DFT results

crystal, space group, theory, ΔE_f [eV atom⁻¹]
triclinic CH₅B₅, P1̄, r2SCAN+rVV10, -0.14